Calculated properties

Crystal & Symmetry & Case & Functional & Remark & Result \\
\hline
Pd$_{16}$Sc$_6$Ge$_7$ & Fm$\bar{3}$m, #225 & - & r²SCAN & - & E$_{form}$ -0.8 eV atom⁻¹ \\
chalcopyrite MgSiAs2 & I-42d & - & r²SCAN & - & volume per atom 23 A^3/atom \\
Al23SnB8N32 & P1 & - & r²SCAN & - & ΔE vs. competing phases 256 meV atom⁻¹ \\
In$_2$SiS$_3$ & P$\bar{1}$, #2 & - & r²SCAN+rVV10 & - & net magnetic moment μ 0.0 μ_B/atom \\
CuAgSiS$_3$ & Cc, #9 & - & HSE06 & - & E$_{form}$ -0.5 eV atom⁻¹ \\
Pb$_{15}$Zr$_{16}$O$_{48}$Te (0 1 1) surface & P1, #1 & - & r²SCAN & - & surface formation energy 1.0 J/m^2 \\
Sn$_3$MoTi$_5$ & P6$_3$/mcm, #193 & neutral Vac$_{Mo}$, Mo-rich chemical potentials & r²SCAN & - & ΔE$_f$ 0.3 eV \\
InAs$_3$O$_9$ (1 1 0) surface & Cc, #9 & - & r²SCAN & may be polar & surface formation energy 0.8 J/m^2 \\